Calculated properties

Q: What does HSE give for a (100) slab of lanthanum monogermanide (LaGe) [Cmcm] (9.1 Å thin film)?
A: The calculated energy band gap is 0.00 eV.
Experiment gives bulk LaGe (Pnma) a band gap of 0 eV (metallic, no gap).

Task: estimate the r²SCAN result for Zr5HfB3N2 [Cm].
Answer: calculated energy band gap 0.00 eV

Q: What does HSE give for scheelite-type strontium molybdate?
A: The calculated energy band gap is 5.40 eV.

Task: estimate the GGA-PBEsol result for the CuUSb2 (100) surface [P4/nmm] (6.4 Å thin film).
Answer: calculated energy band gap 0.00 eV

Task: estimate the HSE result for Sr2SiGeF2 [Cm].
Answer: calculated energy band gap 1.19 eV

Q: What does HSE give for Mg2YPd [Cmcm]?
A: The calculated energy band gap is 0.00 eV.

Task: estimate the r²SCAN result for the Hf2AsP (11-20) surface [P63/mmc] (3.7 Å thin film).
Answer: calculated energy band gap 0.00 eV

Q: What does B3LYP give for Hg2BeCdTe4 [I-42m]?
A: The calculated energy band gap is 1.17 eV.

Q: What does HSEsol give for Pt2CoSi3 [P21/m]?
A: The calculated energy band gap is 0.00 eV.

Task: estimate the HSEsol result for Zr2SSe3 [Pmn21].
Answer: calculated energy band gap 1.10 eV

Q: What does r²SCAN+D3(BJ) give for a sheet of V3Te2 [I4/mmm] (1-layer slab)?
A: The calculated energy band gap is 0.00 eV.

Task: estimate the HSE result for the WTa3HfC5 (110) surface [I4mm] (6.7 Å thin film).
Answer: calculated energy band gap 0.00 eV